first transition state in the aqueous cleavage of the Si-C bond of Si(OSiH3)3-CH3 (a cluster model of a low-k organosilicate) by OH⁻ with N(CH3)4⁺, 3 further explicit waters, etchant at 1 mol/L, its parts already together, associative path; at this point: Si-O forms
functional: B3LYP-D4/C-PCM
Si(central)–C(leaving) bond length: 1.855 angstrom
imaginary frequency (absolute value): 120 cm-1
silicon–oxygen separation along the forming bond: 2.443 angstrom
angle θ between the incipient bond and the bond to the leaving group (LG): 81 °

single Rh adatom on suspended monolayer 1H (trigonal prismatic) MoS2 with one Mo site occupied by Re
functional: rev-vdW-DF2 on r2SCAN+rVV10 geometries
remark: the same calculation in r2SCAN+rVV10 missed its lab check
−ΔE_ads at the most stable site, relative to the free atom: 4.50 eV
energy at the top of the pass-through barrier, relative to the atom far from the sheet: -0.33 eV
energy at the most stable site relative to an adatom on the pristine sheet: -1.21 eV
energy of the penetration transition state referenced to the adatom on the pristine sheet: 2.95 eV

aluminum acetylacetonate species Al(acac)(CH3)2 on Rh(111), acac: acetylacetonate
functional: rev-vdW-DF2
remark: this method missed its lab check; a bond is so stretched that an adsorbate may be little more than its pieces; some starts fell apart, so it may be short-lived
ΔE_ads (negative for stable adsorption): -2.18 eV
formation energy ΔE_f with respect to solid aluminum and gaseous CH4, H2O and H2: 2.49 eV

gaseous RuCl2Br, name: bromodichlororuthenium
functional: ωB97M-V//ωB97X-D3(BJ)
energy of the relaxed anion relative to the anion at the neutral geometry: -0.73 eV

gas-phase reaction CaCp2 + H2O → CaCp(OH) + CpH
functional: PBE0-D3(BJ)
remark: not checked against measurements; the saddle lies below the separated products; the barrier from the reactants' complex may be much higher
single-step enthalpy barrier at 298 K from separated reactants: 17.4 kJ mol⁻¹
single-step activation entropy from isolated reactants at T = 298 K, p = 1 bar: -132 J/(mol K)

interstitial oxygen in amorphous gallium zinc oxide (Ga:Zn = 1:1), at a site where it rests at charge 0 as a peroxide ion, with O bonded to Zn at 1.99 Å, Ga at 2.01 Å, and O bonded to Ga at 1.89 Å
functional: r2SCAN
remark: a learned potential made the glass; not checked against measurements, and a related check on crystals missed; one site in one model; includes a lasting rearrangement of the glass
transition level (0/2-) above E_v: 0.54 eV

Ti(CH3)2* decomposition to Ti(CH2)(CH3)* + H* on the Si termination of C49-TiSi2(021) in the a < c < b cell setting
functional: harmonic transition-state theory on optB88-vdW//rev-vdW-DF2
remark: the same calculation in rev-vdW-DF2 missed its lab check on barriers; the barrier may be far too high, as the path may not begin at the reactant's lowest pose
300 °C reverse rate constant per site at unit coverages, log10(k/s⁻¹): 3.9

Zr3Cu4Si2 (P-62m), r2SCAN structure
functional: r2SCAN with spin–orbit coupling
⟨v_F⟩: 2.85 ×10⁵ m/s

B adatom on Co(0001)
functional: RPBE//rev-vdW-DF2
remark: the same calculation in rev-vdW-DF2 missed its lab check
reaction energy of formation from gaseous BH3 and gaseous H2: -0.04 eV

amorphous oxide of In and Zn in the atomic ratio 1:3, O atom (bonded to 2 In and 1 Zn; 3.86 Å from the defect) at interstitial H (charge -1; as a hydroxyl; nearest metals Zn at 2.4 Å, Zn at 2.4 Å, In at 2.5 Å, In at 2.6 Å and Zn at 3.4 Å)
functional: HSE06 on r2SCAN geometries
remark: such values missed their lab check; a learned potential made the glass; it may ionize in a larger cell; metals trap two of the electrons, and in HSE06 such forms are almost never as stable as charge +1
C_Q(¹⁷O): 3.23 MHz

first intermediate in the aqueous cleavage of the Si-Ge bond of SiH2(OH)-Ge(SiH3)3 (a cluster model of SiGe) by water, 3 further explicit waters, in pure water, associative path; at this point: adduct
functional: ωB97M-V/SMD//B3LYP-D4
Wiberg bond index (WBI) for the Si-Ge bond to the departing group: 0.78
intrinsic atomic orbital (IAO) charge on the Si center: 1.02 e
leaving Ge atom charge (IAO): -0.39 e

amorphous In-Ga-Zn oxide (In:Ga:Zn = 1:3:2), O atom (bonded to 2 Ga and 1 Zn; 2.73 Å from the defect) at an O vacancy holding two H (charge 0; as two H on metals; the missing O was bonded to 2 Ga and 1 Zn; nearest metals Ga at 1.7 Å, Zn at 2.0 Å, Ga at 2.0 Å, Ga at 3.1 Å and In at 3.4 Å)
functional: r2SCAN
remark: not checked against measurements; a learned potential made the glass; with the core hole its sign may differ
initial-state contribution to the O 1s binding energy shift from the average over O atoms in the defect-free film: 0.10 eV
initial-state contribution to the O 1s binding energy shift, referenced to the same atom with no defect present: -0.03 eV

wurtzite AlN containing 33.3 at.% lutetium relative to total cations, (0001)-oriented film at +2% epitaxial strain, biaxial, one Al32Lu16N48 special quasirandom structure, uniform switching through the hexagonal layered (h-BN-type) phase
functional: r2SCAN+rVV10
remark: this method missed its lab check; real films switch at far lower fields
ideal coercive field from the steepest point of the switching energy profile, forward: 20.2 MV/cm
homogeneous-switching coercive field from the path's steepest slope, backward: 20.3 MV/cm

RuAl (ruthenium aluminide) (Pm-3m), freestanding 1.12-nm-thick (111)-oriented thin film, 13 atomic planes, both outermost planes Al, [10-1] transport at 300 K, from projections onto atom-centered spheres
functional: r2SCAN
fraction of the ballistic conductance carried by layer 1 from the top (Al): 1.8 %
fraction of the ballistic conductance carried by layer 2 from the top (Ru): 17.7 %
fraction of the ballistic conductance carried by layer 3 from the top (Al): 0.5 %
fraction of the ballistic conductance carried by layer 4 from the top (Ru): 14.7 %
fraction of the ballistic conductance carried by layer 5 from the top (Al): 0.3 %
fraction of the ballistic conductance carried by layer 6 from the top (Ru): 14.8 %

amorphous oxide of In and Zn in the atomic ratio 2:1, O atom (bonded to 2 In and 2 Zn; 3.73 Å from the defect) at interstitial H (charge +1; as a hydroxyl; nearest metals Zn at 2.3 Å, In at 2.6 Å, In at 2.6 Å, Zn at 2.6 Å and In at 2.9 Å)
functional: HSE06 on r2SCAN geometries
remark: such values missed their lab check; a learned potential made the glass
C_Q(¹⁷O): -3.11 MHz

gas-phase reaction COF2 → COF + F
functional: PBE0-D3(BJ)
reactant C-F distance to the leaving group: 1.309 angstrom
total Wiberg-Mayer bond order to the leaving ligand: 0.93
relaxed force constant of the bond that breaks: 638 N/m
total Bader charge of the departing ligand in the reactant complex: -0.64 e
bond snapping energy (electronic, unrelaxed fragments): 515 kJ mol⁻¹

AlB2-type tantalum diboride, (11-20) surface orientation, [0001] transport direction, no grain boundaries, purely diffuse surface scattering
functional: r2SCAN + a Boltzmann size-effect model
remark: not checked against measurements; its bulk resistivity comes from a calculation that missed its lab check
line resistivity at 295 K (5 nm CD, aspect ratio 1): 22.6 μΩ·cm
line resistivity at 295 K (10 nm CD, aspect ratio 1): 16.6 μΩ·cm
line resistivity at 295 K (20 nm CD, aspect ratio 1): 13.7 μΩ·cm

the gas-phase dissociation ZrCl2Br2⁺ → ZrCl2Br + Br⁺
functional: ωB97M-V//ωB97X-D3(BJ)
remark: not checked against measurements
D(0 K): 5.34 eV

β-Si3N4(0001) with 6.0 NH2 and 6.0 NH per nm², band of the N-H stretch of weakly hydrogen-bonded NH bonded to two Si (one mode per cell) at the reacting site before the step N-H* + SiMe2(NMe2)2 → N-SiMe(NMe2)2* + CH4, 1.5 nm² cell
functional: rev-vdW-DF2
average length of the bonds undergoing the stretching vibration: 1.032 angstrom

amorphous Al2O3 with 7.2 OH/nm², reaction C2H5O* + H* → EtOH at a full inhibitor layer of ethanol (bound by EtOH + OH* → C2H5O* + H2O; 5.4 per nm²), 1.11 nm² supercell
functional: transition-state theory on HSE06-D3(BJ)//r2SCAN+rVV10
remark: r2SCAN+rVV10 missed its lab check on layers' densities and losses; one patch of a glass that a learned potential made; the loss may only thin the layer; the slab has a lower form
log10(r_net / s⁻¹) per site at 150 °C, competing reactions neglected: 7.1
log10(r_net / s⁻¹) per site at 250 °C, competing reactions neglected: 9.0
log10(r_net / s⁻¹) per site at 350 °C, competing reactions neglected: 10.2
log10(r_net / s⁻¹) per site at 450 °C, competing reactions neglected: 10.8

C-doped Σ7 (321)[-111] symmetric tilt grain boundary of bcc W, interstitial solute, areal density 2.66 nm⁻²
functional: PBEsol + Landauer transport
remark: the same calculation in r2SCAN missed its lab check on pure metals' clean boundaries; may not be converged
ΔRA relative to the clean boundary: 0.18 fΩ m²
resistance-area product: 1.28 fΩ m²
mean probability of electron backscattering at the interface: 54.0 %
conductance per area from the Landauer formula: 0.4204 ×10¹⁵ S/m²

gas-phase dissociative electron attachment e⁻ + HfF3(NMe2) → HfF2(NMe2) + F⁻
functional: PBE0-D3(BJ)//ωB97X-D3(BJ)
remark: not checked against measurements
thermochemical threshold E_th(0 K): 3.48 eV

t-Hf0.5Zr0.5O2:Sm (P42/nmc) with 12.5% Sm on the cation sublattice and 3.12% charge-compensating V_O on the O sublattice, zero stress, one Hf14Zr14Sm4O62 special quasirandom structure (SQS)
functional: PBEsol
remark: the same calculation in r2SCAN+rVV10 missed its lab check; the tetragonal cell is distorted, and is tetragonal only on average; nearer to cubic than to tetragonal
direction-averaged clamped-strain static permittivity: 32.7
ε_min^S (static, smallest principal value): 27.3
intermediate principal value of the clamped static dielectric tensor: 32.6
largest principal static relative permittivity ε^S: 38.0

the reaction SiC* → C* + Si* on Ru(0001)
functional: r2SCAN+rVV10//rev-vdW-DF2
remark: not checked against measurements
ΔE_r (each adsorbed species calculated separately): -0.44 eV